Computed values

According to rev-vdW-DF2, the band of the wag of NH2 bonded to Hf and Si (the 3rd highest in wavenumber of 3 such; one mode per cell) at the reacting site before the step N-HfCl3* + N2H4 → N-HfCl2(NHNH2)* + HCl (earlier: HfCl4 binds at N-H and loses Cl as HCl) on (0001) face of beta-Si3N4 carrying 6.0 NH2 sites and 6.0 NH sites per nm² (supercell cross-section 1.5 nm²) (remark: not checked against measurements; less sure, as it couples to atoms that were held) has an I_IR per cell (E ⊥ surface) of 12 km/mol.

According to rev-vdW-DF2, the band of the bend of CH bonded to two C and Ru (mixed with the C-C stretch of CH bonded to two C and Ru; the 4th highest in wavenumber of 5 such; 2 modes per cell) at the reacting site before the step O-Ru(C5H5)* + H2O + H2O → O-Ru(OH)* + CpH + H2O (earlier: RuCp2 binds at O-H and loses Cp as CpH) on Q³ α-cristobalite SiO2(101) surface (4.9 SiOH nm⁻²) (supercell cross-section 1.6 nm²) (remark: not checked against measurements) has an I_IR per cell (E ⊥ surface) of 26 km/mol.

At the DFT-PBEsol level, the band of the Si-O stretch of O bonded to three Hf and Si (one mode per cell) at the reacting site after the step O-H* + SiCl4 → O-SiCl3* + HCl on hydroxylated (-111) surface of monoclinic HfO2 with 2.3 terminal OH/nm² and 2.3 bridging OH/nm² (supercell cross-section 1.3 nm²) (remark: not checked against measurements; the product may have lower forms) shows an I_IR per cell (E ⊥ surface) of 150 km/mol.

At the DFT-PBEsol level, the band of the symmetric C-H stretch of CH3 bonded to O (2 modes per cell) at the reacting site after the step O-H* + SiPh(OMe)3 → O-SiPh(OMe)2* + MeOH on hydroxylated α-Al2O3(0001) (15.3 bridging OH/nm²) (supercell cross-section 1.4 nm²) (remark: not checked against measurements; the product may have lower forms; rough, from few k-points) shows an I_IR per cell (in-plane, x + y) of 66 km/mol.

At the DFT-PBEsol level, the band of the Si-Cl stretch of Cl bonded to Si (one mode per cell) on Si(111), with one Cl on each top Si atom (1.2 nm² cell) (remark: not checked against measurements) shows an I_IR per cell (E ⊥ surface) of 71 km/mol.

At the rev-vdW-DF2 level, the band of the In-O stretch of O bonded to two Ga and In (mixed with the Ga-O stretch of O bonded to two Ga and In; skeletal bend at Ga bonded to five O; one mode per cell) at the reacting site before the step O-GaMe2* + H2O → O-GaMe(OH)* + CH4 (earlier: GaMe3 binds at O-H and loses Me as CH4) on amorphous InGaZnO4 with 6.9 OH per nm² (1.2 nm² cell) (remark: not checked against measurements; one small patch, and a learned potential made the glass) shows an I_IR per cell (E ⊥ surface) of 98 km/mol.

At the DFT-PBEsol level, the band of the antisymmetric Hf-N stretch of N bonded to two C and Hf (mixed with the N-C stretch of CH2 bonded to C and N; one mode per cell) at the reacting site after the step Ge-H* + Hf(NEtMe)4 → Ge-Hf(NEtMe)3* + HNEtMe on Ge(100)-(2×1), with one H on each dimer atom (1.3 nm² cell) (remark: not checked against measurements; the product may have lower forms; rough, from few k-points) shows an I_IR per cell (in-plane, x + y) of 35 km/mol.

At the rev-vdW-DF2 level, the band of the C-O stretch of CO bonded to W (the higher in wavenumber of 2 such; one mode per cell) at the reacting site after the step W(CO)5* → W(CO)4* + CO* (earlier: W(CO)6 dissociates at its bond to CO) on clean Ru(0001) (supercell cross-section 1.0 nm²) (remark: not checked against measurements; the product may have lower forms) shows an I_IR per cell (E ⊥ surface) of 620 km/mol.